Task: estimate the DFT-HSE06 result for PtIrTiMg (100) (I4̄m2, No. 119) (10.3 Å thick layer).
Answer: calculated band gap 0.00 eV

Q: What does rev-vdW-DF2 give for the (100) surface of Hf4TiC5 (I4/m) (3.6 Å film) (remark: doubtful)?
A: The density of states within about 0.2 eV of the Fermi level is 0.363 states/eV per atom.

Task: estimate the DFT-r2SCAN result for AlFe₅Si₄ (110) (P4/mmm, No. 123) (7.8 Å thick layer) (remark: doubtful: it includes the strain energy of another functional's geometry).
Answer: surface energy 2.29 J/m2

Task: estimate the r2SCAN+rVV10 result for a neutral Sb-on-Ni antisite defect (Sb_{Ni}) (site 2 of 3) in InNi₄Ca₂Sb₃ (P4̄m2, No. 115) (30 atoms per supercell).
Answer: density of states within about 0.4 eV of the Fermi level 0.442 states/eV per atom

Q: What does DFT-PBEsol give for Ag₂BeSiTe₃Se (P1, No. 1)?
A: The onset of strong absorption (10 per μm) is 1.731 eV, the reflectance at 589 nm is 35.96 %, the refractive index at 589 nm is 3.480, the extinction coefficient at 589 nm is 1.292, the refractive index at 193 nm is 1.639 and the extinction coefficient at 193 nm is 2.040.

Task: estimate the AM05 result for Pb on the Al site (Pb_{Al}) in AlHf₃N (Cmcm, No. 63) (1 of 6 replaced) (remark: doubtful: it includes the strain energy of another functional's geometry).
Answer: substitution energy 0.83 eV

Task: estimate the DFT-r2SCAN result for a neutral O monovacancy (V_{O}) (3-fold site) in MnBi₂ZnO₆ (R3, No. 146) (30-atom supercell, elemental reference states).
Answer: formation energy 3.63 eV

Experiment gives bulk AgCs2F4 (phase not stated) an optical gap of 2.2 eV (charge-transfer absorption, optical absorption).
Q: What does DFT-HSE06 give for tetragonal AgCs₂F₄ (001) (14.4 Å thick layer)?
A: The calculated band gap is 0.00 eV.